At the r2SCAN+D3(BJ) level, Ca substituting for Sb in tetradymite-type Sb2SeTe2 (R-3m) (1 in 14) shows an a of 4.189 Å, a unit-cell edge length c of 30.61 Å, an avg. dopant–NN distance (6 neighbors) of 3.035 Å and a ΔV_atom/V_atom of -0.294 %.
At the DFT (PBEsol) level, the (001) face of Rh4Ni (I4/mmm) (film 18.2 angstroms in thickness) shows a density of states within about 0.2 eV of the Fermi energy of 1.687 states/eV per atom.
At the HSE06 hybrid DFT level, the neutral point defect Pd_Ag (next to 4 Ag and 8 Pd) in Pd6Ag5Sn (P2/m) (24 atoms/cell) shows a density of states within about 0.4 eV of the Fermi energy of 0.237 states/eV per atom.
According to r2SCAN+D3(BJ)-ATM, the (11-20) face of ordered LiBa0.5Sr0.5Sb (P-3m1) (film 12.1 angstroms in thickness) has a conduction band minimum below the vacuum level of 2.36 eV.
According to DFT (PBEsol), In substituting for Al in Pt4Pd3Al (C2/m) (1 in 4) has an energy of substitution of 1.40 eV.
According to HSE12s, Ti3Sn (Pm-3m) has a density of states within about 0.4 eV of the Fermi energy of 0.918 states/eV per atom.
At the r2SCAN meta-GGA level, the (110) face of AgBSe2 (I-42d) (film 8.0 angstroms in thickness) shows a conduction band minimum below the vacuum level of 3.64 eV.
At the DFT (PBEsol) level, the neutral point defect Zn_Sc (8-fold site) in Sc4Zn3Al (R-3m) (32 atoms/cell) shows a density of states within about 0.4 eV of the Fermi energy of 0.745 states/eV per atom.
According to HSE06 hybrid DFT, Pd6BC (P312) (remark: doubtful: it includes the strain energy of another functional's geometry) has a ΔH_mix relative to Pd3B (P6322) and Pd3C (P6322) of 2.592 meV atom⁻¹.
According to DFT (PBEsol), the (101) surface of BaSr2Sc2O6 (I4/mmm) (4.0 Å film) has a conduction band minimum below the vacuum level of 1.59 eV.
According to r2SCAN meta-GGA, the (11-20) face of Sc4Pt2CuZn (R-3m) (film 9.2 angstroms in thickness) has a calculated band-gap energy of 0.00 eV.
According to HSE06 hybrid DFT, the (010) surface of AgCu2AuSn2 (Cmcm) (12.6 Å film) (remark: doubtful) has an electron work function of 4.37 eV.
At the HSE06 hybrid DFT level, the (100) face of BaAuAl2Ge (I4mm) (film 13.3 angstroms in thickness) shows a density of states within about 0.2 eV of the Fermi energy of 0.387 states/eV per atom.
According to r2SCAN meta-GGA, the (110) face of WTiO4 (I41md) (film 11.9 angstroms in thickness) has an electron work function of 4.74 eV.
According to HSE06 hybrid DFT, a (11-20) film of CaPtAl2 (about 9 Å thick (on the ordered crystal's own axes), with Ga for the outermost Al) has a calculated band-gap energy of 0.00 eV.
According to r2SCAN meta-GGA, the neutral point defect Ca_As in CaYNi2As2 (P63/mmc) (36 atoms/cell) has a mean radial displacement of the defect's first coordination shell (positive outward) of 0.160 Å and a maximum host-atom displacement of 0.321 Å.